| formula | symmetry | system | theory | remark | result |
|---|---|---|---|---|---|
| Be4Te3Se | P-4m2 | interstitial Be | r2SCAN with HSE06 band edges | further charges may be stable | charge-state transition level (+2/+1) referenced to the VBM 1.36 eV; charge-state transition level (+2/+1) under the CBM 1.27 eV; charge-state transition level (+1/0) referenced to the VBM 1.89 eV; charge-state transition level (+1/0) under the CBM 0.74 eV |
| Sn3In4O12 | P1, triclinic | Mg_In center, site 1a at 0.53 0.29 0.18 | r2SCAN with HSE06 band edges | - | zero-phonon line (ZPL) for electron capture at q = 0 1.60 eV; relaxation energy E_rel (electron capture, initial charge 0) 1.03 eV; ⟨ħω⟩ (e⁻ capture, initial q = 0) 51 meV; S (Huang–Rhys, lower bound) for e⁻ capture at q = 0 20.0; classical barrier for nonradiative electron capture in the 0 charge state 0.08 eV |
| Y0.25Gd0.75TiO3 | Pnma | random alloy | r2SCAN+U | - | mean nearest-neighbour Y–O distance 2.44 Å; mean nearest-neighbour Gd–O distance 2.47 Å |
| V6Fe4Mn3O24(010) | P-1, triclinic | terminated by O (out of FeO3) over FeO2 (out of FeO3) and V, from the bulk band edges | DFT-HSE06 | - | ionisation energy 7.05 eV |